Formula & Space group & System & Functional & Remark & Result & lab value \\
\hline
trigonal Al$_{3}$N$_{2}$P & No. 156 & - & PET-OMat-S (machine-learned potential) & - & G$_{H}$ 71.53 GPa; Hill-averaged Young's modulus 181.1 GPa; elastic tensor component C$_{11}$ 213.6 GPa; elastic tensor component C$_{12}$ 71.25 GPa; elastic tensor component C$_{13}$ 83.17 GPa; elastic tensor component C$_{33}$ 265.8 GPa & - \\
Mg4I3Br5 & - & sheet & PBE+D3(BJ) & doubtful: it includes the strain energy of another functional's geometry & mixing enthalpy ΔH$_{mix}$ with respect to MgI$_{2}$ and MgBr$_{2}$ in the same 2D structure 9.718 meV/atom & - \\
orthorhombic RhGe & - & (1 0 0) slab, t$_{film}$ = 8.6 Å & GGA-PBEsol & doubtful: it includes the strain energy of another functional's geometry & γ$_{surf}$ 2.26 J m-2 & - \\
Ruddlesden-Popper Ba2SnO4 & I4/mmm & (001) surface, 19.9 Å film & revPBE & - & computed direct gap E$_{g}$,dir 2.522 eV & - \\
A15 Nb$_{3}$Pt & No. 223 & Nb-site Ti, substitution level 1/24 & PET-OMat-S (machine-learned potential) & - & ΔE$_{sub}$ -0.28 eV & - \\
tetragonal BaSrNb$_{2}$O$_{6}$ & No. 123 & - & r²SCAN & - & density of states within about 0.4 eV of the Fermi energy 0.248 states/eV per atom & - \\
rhombohedral GaAl$_{4}$As$_{5}$ & No. 160 & - & GGA-PBEsol & - & computed maximum gap around the Fermi energy 1.240 eV; computed HOMO-LUMO energy gap ΔE$_{HL}$ 1.240 eV & - \\
rock-salt SnTe & Fm-3m & (001) surface, 9.4 Å film & HSEsol & - & computed direct gap E$_{g}$,dir 0.506 eV & bulk SnTe (NaCl type, Fm-3m): band gap = 0.18 eV (at L) \\